{"compound": "HCOOH(a) → HCO(a) + OH(a) on oxygen-precovered molybdenum (110) at 10.7 O nm⁻²", "system": "1.12 nm² cell", "method": "optB88-vdW//rev-vdW-DF2", "remark": "the same calculation in rev-vdW-DF2 missed its lab check on clean surfaces' barriers; the layer has a lower arrangement that the search missed; the barrier may be far too high, as the path may not begin at the reactant's lowest pose; counts from the reactant's rearranged layer; the top may be too high, as its layer is in a higher form than the reactant's", "change in apparent activation energy relative to the clean surface, both measured from the gas phase [eV]": 0.86}
{"compound": "reaction Ir(C2H4)2(acac)* → Ir(CH3C(O)CC(CH3)O)(C2H4)2* + H* on Ir(211) precovered with 4.4 Al per nm²", "system": "1.82 nm² cell, acac: acetylacetonate", "method": "optB88-vdW//rev-vdW-DF2", "remark": "the same calculation in rev-vdW-DF2 missed its lab check on clean surfaces' barriers; the barrier may be far too high, as the path may not begin at the reactant's lowest pose; the clean surface's value is doubtful", "change in apparent activation energy relative to the clean surface, both measured from the gas phase [eV]": -0.75}
{"compound": "CH3CH(CH3)OH* → CH3C(CH3)OH* + H* on Rh(111) at a MeCp precoverage of 1.9 nm⁻²", "system": "1.57 nm² cell", "method": "optB88-vdW//rev-vdW-DF2", "remark": "the same calculation in rev-vdW-DF2 missed its lab check on clean surfaces' barriers; it binds differently on the clean surface; the clean surface's cell may differ in width", "change in apparent activation energy relative to the clean surface, both measured from the gas phase [eV]": 0.07}
{"compound": "NH3(ads) → NH2(ads) + H(ads) on Me-amd-precovered (1.9 nm⁻²) Ru(0001)", "system": "1.59 nm² cell, Me-amd: N,N'-dimethylacetamidinate", "method": "r2SCAN+rVV10//rev-vdW-DF2", "remark": "the same calculation in rev-vdW-DF2 missed its lab check on clean surfaces' barriers; the clean surface's cell may differ in width", "change in apparent activation energy relative to the clean surface, both measured from the gas phase [eV]": 0.33}